Computed values

AcRu3B2 (P6/mmm) by the learned potential PET-MAD, at its own relaxed structure and not DFT's -> MLIP-relaxed volume 14.12 Å^3/atom, ML-potential energy of formation for structures optimised with the same potential -0.339 eV per atom, MLIP energy above competing phases (MLIP-relaxed structures) 90 meV atom⁻¹
Zr2Te3 (P3m1) by the learned potential PET-MAD, at its own relaxed structure and not DFT's -> MLIP-relaxed volume 28.87 Å^3/atom, ML-potential energy of formation for structures optimised with the same potential -1.025 eV per atom, MLIP energy above competing phases (MLIP-relaxed structures) 75 meV atom⁻¹
MgTaN2 (R-3m) by the learned potential PET-MAD, at its own relaxed structure and not DFT's -> MLIP-relaxed volume 10.44 Å^3/atom, ML-potential energy of formation for structures optimised with the same potential -1.283 eV per atom, MLIP energy above competing phases (MLIP-relaxed structures) 88 meV atom⁻¹
F6In3Nb (#147) by the learned potential PET-MAD, at its own relaxed structure and not DFT's -> MLIP-relaxed volume 18.29 Å^3/atom, ML-potential energy of formation for structures optimised with the same potential -2.329 eV per atom, MLIP energy above competing phases (MLIP-relaxed structures) 92 meV atom⁻¹